DFT results

| formula | symmetry | method | size of the longitudinal piezoelectric coefficient d along c [pC/N] |
|---|---|---|---|
| CaLiAsO4 | P31c | r2SCAN, for one domain at 0 K | 2.6 |
| Ti12La2Ba9O36 | P3m1 | r2SCAN, for one domain at 0 K | 19.6 |
| RbNbO3 (rubidium niobate) | P4mm | r2SCAN, for one domain at 0 K | 33.5 |
| GaMgBaNaS4 | I-4 | r2SCAN, for one domain at 0 K | 0.0 |